Within r2SCAN+rVV10, Li2BeGeSe4 (space group I-4) is found to have a modulus of rigidity (G) of 21 GPa and a Young's modulus E of 55 GPa.

Within G0W0 from r2SCAN, PbIF (space group P4/nmm) (against: water) is found to have a calculated E_g (G0W0) of 3.43 eV.